DFT results

We ran DFT (r2SCAN) on a neutral V-on-Al antisite in VMoMnFeAl (R3m) (35-atom cell, from the pure elements) and found that its defect formation energy is 1.0 eV.